First-principles data

Crystal, Space group, System, experimental value, Theory, Remark, E_form [eV/atom]
Sn2S3Te, "Imm2, #44", -, -, PET-OMAD-S (machine-learned potential), -, -0.33
La3GaBr3, Pm-3m, -, -, PET-OMAD-S (machine-learned potential), -, -1.47
TiCoSi, "Pnma, #62", -, -, DFT (PBE), -, -0.81
NbSiC2, "P63mc, #186", -, -, DFT-LDA, -, 0.14
FeNiB2, Pmc21, -, -, DFT-LDA, doubtful: it includes the strain energy of another functional's geometry, -0.45
In6AlP2As5, "Cm, #8", -, -, DFT (PBEsol), -, -0.23
IrCu3Al5, "Imm2, #44", -, -, DFT (PBE), doubtful: it includes the strain energy of another functional's geometry, -0.18
Cd4TeSe2S, P-42m, -, -, PET-OMAD-S (machine-learned potential), -, -0.52
GeSb2SeTe3, "R3m, #160", -, -, DFT-LDA, -, -0.15
HfTiSi2, "P21/m, #11", -, -, DFT (PBEsol), doubtful: it includes the strain energy of another functional's geometry, -0.85
Mn3Co3Si2, "R-3m, #166", -, -, optB86b-vdW, doubtful: it includes the strain energy of another functional's geometry, -0.26
TaW3S8, "Cm, #8", -, -, r²SCAN+rVV10, -, -1.04
In3PAsSb, Cm, -, -, DFT (PBE), -, -0.18
MoWPt4NiSi5, "Pm, #6", -, -, SevenNet-l3i5 (machine-learned potential), -, -0.48
Ge2P2Te, "P-3m1, #164", -, -, DFT-LDA, doubtful: it includes the strain energy of another functional's geometry, 0.11
CsMn2P2, "I4/mmm, #139", -, -, PET-OMat-S (machine-learned potential), -, -0.50
SnGeSi2O8, P1, -, -, MACE-MPA-0+D3(BJ) (machine-learned potential), -, -2.33
Co3Pd, "Pmm2, #25", -, -, r2SCAN meta-GGA, -, 0.05
tetragonal copper(I) sulfide, -, -, Cu2S (orthorhombic): formation enthalpy -79.5 kJ/mol (298 K), DFT (PBEsol), -, -0.16
SrAu2O4, "I41/a, #88", -, -, WC, doubtful: it includes the strain energy of another functional's geometry, -1.16
γ-gallium selenide, -, -, GaSe (phase not stated): formation enthalpy -38.5 kcal/mol (298 K), PBE+D3(BJ), -, -0.56
SnBiSbTe4, "R3m, #160", "atomically thin sheet, 1-layer", -, rev-vdW-DF2, -, -0.16
BaSrZr2O6, P4/mmm, -, -, r2SCAN meta-GGA, doubtful: it includes the strain energy of another functional's geometry, -3.61
W2MoSi5Ge, "P1, #1", -, -, PET-MAD-S 1.6 (machine-learned potential), -, -0.22
PbSnSe2, "R-3m, #166", -, -, r2SCAN meta-GGA, -, -0.54
AuAlTe2, "R3m, #160", -, -, vdW-DF-cx, doubtful: it includes the strain energy of another functional's geometry, -0.04
Li3AgBe4P4, I4mm, -, -, PET-OMat-S (machine-learned potential), -, -0.47
BaPb, Cmcm, -, formation enthalpy -150 kJ/mol, DFT (PBEsol), -, -0.62
PtPdTe4, "P21/c, #14", -, -, LAK, doubtful: it includes the strain energy of another functional's geometry, -0.17
IrNiSi, "P-62m, #189", -, -, r2SCAN meta-GGA, -, -0.53
ZrTiGe2Si2, "F222, #22", -, -, DFT (PBE), -, -0.48
CrMnTe2, "R3m, #160", -, -, DFT (PBEsol), doubtful: it includes the strain energy of another functional's geometry, 0.11